Computed values

crystal & space group & system & method & remark & result \\
\hline
Ca1 Cd2 P3 Sr1 & Cm, monoclinic & - & PET-OMAD-S (machine-learned potential) & - & formation energy -0.74 eV atom⁻¹ \\
RbLiCl2 & Cmcm & Se substituting for Cl (4-fold site), 1 in 24 & TM & doubtful: it includes the strain energy of another functional's geometry & energy of substitution 3.20 eV \\
Ni3In & P63/mmc & Au substituting for Ni, 1 in 18 & DFT (PBEsol) & - & energy of substitution 0.14 eV \\
Hf5Ta2C7 & C2/m & - & r2SCAN+rVV10 & - & near-Fermi-level density of states (DOS, window half-width ≈ 0.4 eV) 0.207 states/eV per atom \\